First-principles data

According to r2SCAN, Nb3V3B4 (space group Amm2) has a nearest neighbours (B–B) of 1.79 Å, a nearest neighbours (V–B) of 2.33 Å and a nearest neighbours (Nb–B) of 2.40 Å.
According to r2SCAN+rVV10, tetragonal In2Se3 (space group I4_1md) has a mean Bader basin volume (In) of 21.0 Å³ and a mean Bader basin volume (Se) of 39.8 Å³.